compound, symmetry, theory, result
KAg₂Sb₂, C2/m, r2SCAN+rVV10, antimony 5p occupation number per atom 3.9; Sb 5p-band center vs. EF (occupied states) -2.62 eV
BaIrIn₄, Pmma, r2SCAN, barium 5p occupation number per atom 5.9; Ba 5p-band center vs. EF (occupied states) -13.71 eV; iridium 5d occupation number per atom 8.2; Ir 5d-band center vs. EF (occupied states) -2.45 eV; indium 5s occupation number per atom 1.2; In 5s-band center vs. EF (occupied states) -5.41 eV